Computed values

When Au7Cd6Ta3 (space group P4/mmm) is calculated with a sum over the Fermi surface (r2SCAN on LDA's structure, without spin-orbit coupling), the mean plasma frequency is 5.30 eV, the ħω_p (minimum over directions) is 2.46 eV, the max. eigenvalue of the ω_p tensor is 6.26 eV, the root mean square Fermi velocity is 7.86 10⁵ m/s, the bulk resistivity times mean free path, ρ_0λ is 14.5 10⁻¹⁶ Ω m² and the (ρλ)_min (best transport axis) is 10.6 10⁻¹⁶ Ω m².
When As3AuCa3Pt2 (space group P-6m2) is calculated with r2SCAN+rVV10, from the Fermi surface, the mean plasma frequency is 4.30 eV.